With r2SCAN+rVV10, we obtain for a gain peak (mostly the O-H stretch of weakly hydrogen-bonded OH bonded to Al) in the infrared difference spectrum (after less before, reacting groups only, field normal to the surface, 20 cm-1 line width) of the step O-H* + MoO2Cl2 → O-MoO2Cl* + HCl on AlN(10-10), with one OH on each top Al and one H on each top N (0.9 nm² cell) (remark: not checked against measurements; the product may have lower forms) an infrared intensity gained (per cell, as that of one line of the same height) of 16 km/mol.